Simulation summary

Si2H6* → 2 SiH3* on I-precovered, Si-terminated Mo3Si(110) (5.9 I nm⁻²), 1.35 nm² of surface per periodic cell | rev-vdW-DF2 (remark: this method missed its lab check on clean surfaces' barriers; it may split as it lands; the layer rearranges into a higher form than its reference, and a lower one may exist) | activation energy (E_a) relative to the adsorbed reactant state 1.73 eV
reaction Ru(cymene)(tmm)* → Ru(tmm)* + cymene* on Ru(0001) precovered with 10.1 H per nm², 1.59 nm² cell, cymene: p-cymene, tmm: trimethylenemethane | optB88-vdW//rev-vdW-DF2 (remark: the same calculation in rev-vdW-DF2 missed its lab check on clean surfaces' barriers; the search may have missed a lower arrangement of the layer; DFT didn't follow the whole path) | activation energy (E_a) relative to the adsorbed reactant state 1.08 eV